Computed values

r2SCAN+rVV10//rev-vdW-DF2 predicts that the reaction IrF2* → IrF* + F* on Ir(211) (remark: the same calculation in rev-vdW-DF2 missed its lab check; no saddle was found on the path) has an energy of the proposed path's top above the adsorbed reactant of 0.19 eV.

RPBE gives Ni-for-Si substitution at the (110) twin interface in MnP-type NiSi (one antisite per 0.68 nm² of boundary area) (remark: not checked against measurements; the fracture surfaces are metastable) a Rice-Wang change in the work of separation per antisite atom (negative if embrittling) (antisite atom left where the cleavage finds it) of 0.30 eV.

r2SCAN+rVV10 predicts that bis(ethylcyclopentadienyl)ruthenium adsorbed on a full inhibitor layer of 1,2,4-triazole (bound by triazole → C2H2N3* + ½ H2; 5.6 per nm²), less one molecule per cell, on bare TiN(100) (1.78 nm² cell) (remark: not checked against measurements) has a molecular adsorption energy (negative if bound) of -0.92 eV.

DFT (r2SCAN) gives an O atom (bonded to 2 In and 1 Ga at 1.87 to 2.09 Å) in amorphous indium gallium oxide with an atomic In:Ga ratio of 1:2 (pristine structure from quench run 2) (remark: such values missed their lab check; a learned potential made the glass) a quadrupole coupling C_Q of ¹⁷O of 5.12 MHz and a field-gradient asymmetry η of 0.33.

DFT (r2SCAN) predicts that an H atom (of a hydroxyl; nearest O at 0.984 and 1.83 Å; its O has Ga at 1.89 Å (which has 4 O), In at 2.25 Å (6 O)) at interstitial H (charge -1; as a hydroxyl; nearest metals Ga at 2.5 Å, In at 2.7 Å, In at 2.9 Å, In at 2.9 Å and Zn at 3.0 Å) in InGaZnO4 (amorphous) (remark: such values missed their lab check, which had only other elements; a learned potential made the glass; it may ionize in a larger cell; metals trap two of the electrons, and in HSE06 such forms are almost never as stable as charge +1; includes a lasting rearrangement of the glass) has a quadrupole coupling C_Q of ²H of 0.233 MHz and a field-gradient asymmetry η of 0.05.

DLPNO-CCSD(T)/CBS//B3LYP-D4 plus ωB97M-V/SMD solvation predicts that the aqueous cleavage of the Ge-O bond of Ge(OH)3-OSiH3 (a cluster model of SiGe's oxide) by HCl (3 further explicit waters, etchant at 1 mol/L, its parts already together, associative path) (remark: this method missed its lab check) has a Gibbs energy of the reactant complex relative to the separated reactants (25 °C) of 12.9 kJ/mol, a Gibbs energy of the first transition state relative to the separated reactants (Ge-Cl forms, 25 °C) of 34.9 kJ/mol, a Gibbs energy of the first intermediate relative to the separated reactants (adduct, 25 °C) of 29.6 kJ/mol, a Gibbs energy of the second transition state relative to the separated reactants (2 H transfers, 25 °C) of 39.9 kJ/mol, a Gibbs energy of the second intermediate relative to the separated reactants (adduct, 25 °C) of 36.8 kJ/mol and a Gibbs energy of the third transition state relative to the separated reactants (Ge-O breaks, 25 °C) of 35.0 kJ/mol.

DFT (PBEsol) gives randomly placed Mo atoms on Si sites in Mo3Si (Pm-3n) (3.1 per 100 lattice sites, or 12% of the Si sites) a density of states at the Fermi level of 0.53 states/(eV atom).

DFT (r2SCAN) gives wurtzite ZnO alloyed with Ca at 8.33% of the cation sites ((0001) film, equibiaxial strain +3%, one SQS realization, cell contents Zn44Ca4O48) (remark: not checked against measurements) a static permittivity perpendicular to c (at fixed strain) of 9.37 and a static permittivity along c (at fixed strain) of 10.92.